| Formula | Symmetry | Theory | Remark | Reaction energy for release of solid iodine [eV per I atom] |
|---|---|---|---|---|
| ZrI2Br | C2/m | r²SCAN+D4 | the crystal is unstable | 0.16 |